Al2GeTe4 (I-4) by r²SCAN+rVV10 shifted to the HSE06 gap → n(E ⊥ c) at 589 nm 3.65, real part of the refractive index for E ∥ c at 589 nm 2.98
RbKSiTe2S (C2/m) by r²SCAN+rVV10 shifted to the HSE06 gap → index of refraction along b at a wavelength of 589 nm 2.04, principal refractive index at 589 nm (axis inclined 59° to c) 2.23, n (λ = 589 nm, E at 21° to a) 2.39
Al2Te3 (Cc) by r²SCAN+rVV10 shifted to the HSE06 gap → 589 nm index of refraction with vibration direction approximately normal to (100) 2.97, index of refraction along b at a wavelength of 589 nm 2.98, principal refractive index at 589 nm (axis inclined 7° to c) 3.03
TlNbOCl4 (Pbca) by r²SCAN+rVV10 shifted to the HSE06 gap → na(589 nm) 2.07, index of refraction along b at a wavelength of 589 nm 2.33, real part of the refractive index for E ∥ c at 589 nm 2.23
Na3Ag3MnCl8 (R-3m) by r²SCAN+U shifted to the HSE06 gap → n(E ⊥ c) at 589 nm 1.80, real part of the refractive index for E ∥ c at 589 nm 1.78
La2Cd2AsPO2 (P4mm) by r²SCAN shifted to the HSE06 gap → n(E ⊥ c) at 589 nm 3.54, real part of the refractive index for E ∥ c at 589 nm 3.28
Sr2HgSbP (Cmc21) by r²SCAN+rVV10 shifted to the HSE06 gap → na(589 nm) 4.17, index of refraction along b at a wavelength of 589 nm 3.59, real part of the refractive index for E ∥ c at 589 nm 3.94
NbBr4 (C2/m) by r²SCAN+rVV10 shifted to the HSE06 gap → refractive index at 589 nm normal to the bc plane 2.35, index of refraction along b at a wavelength of 589 nm 2.88, real part of the refractive index for E ∥ c at 589 nm 2.97
AcRh2O6 (P-31m) by r²SCAN shifted to the HSE06 gap → n(E ⊥ c) at 589 nm 1.76, real part of the refractive index for E ∥ c at 589 nm 2.42
PbAsF5 (P1) by r²SCAN shifted to the HSE06 gap → n (λ = 589 nm, E at 29° to a) 1.72, refractive index at 589 nm in a direction 27° from the b axis 1.75, principal refractive index at 589 nm (axis inclined 26° to c) 1.80
YS2Br2 (P-1) by r²SCAN+rVV10 shifted to the HSE06 gap → refractive index at 589 nm in a direction 30° from the b axis 2.03, n (λ = 589 nm, E at 25° to a) 2.20, principal refractive index at 589 nm (axis inclined 37° to c) 2.45
CsCaPmCl6 (P-31c) by r²SCAN+rVV10 shifted to the HSE06 gap → n(E ⊥ c) at 589 nm 1.64, real part of the refractive index for E ∥ c at 589 nm 1.63
C14H14O2S2 (C2/c) by r²SCAN+rVV10 shifted to the HSE06 gap → principal refractive index at 589 nm (axis inclined 42° to c) 1.65, index of refraction along b at a wavelength of 589 nm 1.96, n (λ = 589 nm, E at 15° to a) 2.10
Pr2SiO4Te (Pbcm) by r²SCAN shifted to the HSE06 gap → na(589 nm) 2.50, index of refraction along b at a wavelength of 589 nm 2.52, real part of the refractive index for E ∥ c at 589 nm 2.46
BaSn(PO4)2 (P-3) by r²SCAN shifted to the HSE06 gap → n(E ⊥ c) at 589 nm 1.68, real part of the refractive index for E ∥ c at 589 nm 1.71
Ca3TeS2 (P-3m1) by r²SCAN+rVV10 shifted to the HSE06 gap → n(E ⊥ c) at 589 nm 2.42, real part of the refractive index for E ∥ c at 589 nm 2.40
Bi2ZnSe4 (C2/m) by r²SCAN+rVV10 shifted to the HSE06 gap → principal refractive index at 589 nm (axis inclined 3° to c) 4.50, 589 nm index of refraction with vibration direction approximately normal to (100) 4.88, index of refraction along b at a wavelength of 589 nm 5.29
Na2TlLaBr6 (R3) by r²SCAN shifted to the HSE06 gap + SOC → n(E ⊥ c) at 589 nm 1.85, real part of the refractive index for E ∥ c at 589 nm 1.83
CuMnPdO4 (Imma) by r²SCAN+U shifted to the HSE06 gap → na(589 nm) 2.79, index of refraction along b at a wavelength of 589 nm 4.39, real part of the refractive index for E ∥ c at 589 nm 4.17
TlVSbCl6 (P312) by r²SCAN+U+rVV10 shifted to the HSE06 gap → n(E ⊥ c) at 589 nm 2.09, real part of the refractive index for E ∥ c at 589 nm 2.06
Rb2TlZnCl5 (I4/mcm) by r²SCAN shifted to the HSE06 gap + SOC → n(E ⊥ c) at 589 nm 1.78, real part of the refractive index for E ∥ c at 589 nm 1.82
Ge(SO4)2 (C2/m) by r²SCAN+rVV10 shifted to the HSE06 gap → index of refraction along b at a wavelength of 589 nm 1.59, principal refractive index at 589 nm (axis nearly normal to the ab plane) 1.69, n (λ = 589 nm, E at 8° to a) 1.73
MgPaPuO6 (P-31c) by r²SCAN shifted to the HSE06 gap → n(E ⊥ c) at 589 nm 2.23, real part of the refractive index for E ∥ c at 589 nm 2.19
C14H12N2O2 (Pc) by r²SCAN+rVV10 shifted to the HSE06 gap → index of refraction along b at a wavelength of 589 nm 1.84, n (λ = 589 nm, E at 29° to a) 1.99, principal refractive index at 589 nm (axis inclined 44° to c) 2.25